DFT results

Y2HfP3 in I4/mmm / vdW-DF2 / mean density of states in a window of roughly ±0.4 eV centred on E_F: 0.293 states/eV per atom